Computed values

Calculations on the BaAsF(100) surface in Cmcm, #63 (d_slab = 8.9 Å) with MS-PBEl (remark: doubtful) yield a mean density of states in a window of roughly ±0.2 eV centred on E_F of 0.241 states/eV per atom.
Calculations on the Au2Ag3In2(001) surface in C2/m, #12 (d_slab = 13.1 Å) with WC (remark: doubtful) yield a mean density of states in a window of roughly ±0.2 eV centred on E_F of 0.389 states/eV per atom.
With PBEsol, we obtain for AgSO4 (silver(II) sulphate) in I-4, #82 a mean density of states in a window of roughly ±0.2 eV centred on E_F of 0.618 states/eV per atom.
Calculations on the (110) surface of WVO4 in I41md (9.4 Å film) with OFR2 yield a mean density of states in a window of roughly ±0.2 eV centred on E_F of 0.319 states/eV per atom.
With PBEsol, we obtain for the PdZnIn4(101) surface in P4/mmm, #123 (d_slab = 11.1 Å) a mean density of states in a window of roughly ±0.2 eV centred on E_F of 0.431 states/eV per atom.
Calculations on the BaMg2Si2(100) surface in I4/mmm, #139 (d_slab = 11.5 Å) with vdW-DF-cx (remark: doubtful) yield a mean density of states in a window of roughly ±0.2 eV centred on E_F of 0.334 states/eV per atom.
With r2SCAN, we obtain for the HfNb2Sn(010) surface in P21/m, #11 (d_slab = 7.2 Å) a mean density of states in a window of roughly ±0.2 eV centred on E_F of 1.143 states/eV per atom.
With MVS, we obtain for the VPd3(0001) surface in P63/mmc, #194 (d_slab = 4.4 Å) a mean density of states in a window of roughly ±0.2 eV centred on E_F of 0.970 states/eV per atom, a spin polarization near E_F of 65.68 % and a largest atomic spin magnetic moment of 1.968 μ_B.
Calculations on the ZrNi3Zn2(10-10) surface in P-3m1, #164 (d_slab = 10.8 Å) with HSE06 yield a mean density of states in a window of roughly ±0.2 eV centred on E_F of 0.429 states/eV per atom.
Calculations on a (10-10)-cut slab of YZn2Ga (film thickness ~7 Å, plane indexed on the ordered lattice) with HSE06 (remark: doubtful) yield a mean density of states in a window of roughly ±0.2 eV centred on E_F of 0.343 states/eV per atom.
With HISS+SOC, we obtain for TiIrCuAl in F-43m, #216 a mean density of states in a window of roughly ±0.2 eV centred on E_F of 0.610 states/eV per atom and a Fermi-surface average of v_F of 3.676 10⁵ m/s.
Calculations on VRu3 in P63/mmc, #194 with r2SCAN+SOC yield a mean density of states in a window of roughly ±0.2 eV centred on E_F of 1.316 states/eV per atom.
With HSE06, we obtain for the LaNi2Al5(010) surface in Immm, #71 (d_slab = 7.0 Å) a mean density of states in a window of roughly ±0.2 eV centred on E_F of 0.418 states/eV per atom.
With r2SCAN+SOC, we obtain for the (100) surface of alpha-WB in I41/amd (6.2 Å film) a mean density of states in a window of roughly ±0.2 eV centred on E_F of 0.493 states/eV per atom.
With HSE06, we obtain for the Sc3RhIn3Sn2(10-10) surface in P-62m, #189 (d_slab = 6.3 Å) a mean density of states in a window of roughly ±0.2 eV centred on E_F of 0.582 states/eV per atom.
Calculations on the LuRhSn(10-10) surface in P-62m, #189 (d_slab = 6.5 Å) with PBEsol yield a mean density of states in a window of roughly ±0.2 eV centred on E_F of 0.780 states/eV per atom.